DFT results

A two-dimensional structure of AuI$_{4}$Tl [P2$_{1}$/c] (1 layer) was studied in PBEsol, where its ionization potential equals 5.95 eV.
A film with its surfaces parallel to the (010) planes of TiSi (titanium monosilicide) (about 8 Å thick, with Hf for the outermost Ti) was studied in PBEsol, where its density of states within about 0.2 eV of the Fermi level equals 0.706 states/eV per atom.
A neutral zinc monovacancy (V$_\text{Zn}$) in HgTe$_{2}$Zn [R3m] (under +2.4% of biaxial strain in the (0001) plane ({111} on the underlying cubic axes), 28-atom cell) was studied in PBE (remark: doubtful), where its net spin moment of the cell equals 0.351 μB and its largest spin moment on one atom equals 0.049 μB.
Antimony at the tin position (Sb$_\text{Sn}$) (site 1 of 2) in GeN$_{4}$SiSn [Pm] (1 in 4) was studied in r2SCAN, where its substitution energy equals 1.89 eV.
Bismuth at the germanium position (Bi$_\text{Ge}$) in GeO$_{4}$Sn [Pmn2$_{1}$] (1 in 4) was studied in LDA (remark: doubtful: it includes the strain energy of another functional's geometry), where its substitution energy equals 2.90 eV.
Within WC, the (010) facet of Hg$_{2}$Mg$_{2}$Te$_{5}$Zn [Cm] (6.8 Å film) (remark: doubtful: it includes the strain energy of another functional's geometry) is found to have a surface energy of 0.33 J/m².
Within HSE06@PBE, the (11$\bar{2}$0) facet of Li$_{2}$HfF$_{6}$ (lithium hexafluorohafnate) [P$\bar{3}$1m] (7.5 Å film) is found to have a computed band gap of 6.78 eV.
Be$_{3}$Mn$_{4}$OsTi$_{8}$ [Pm$\bar{3}$m] was studied in PBE, where its density of states within about 0.4 eV of the Fermi level equals 0.728 states/eV per atom.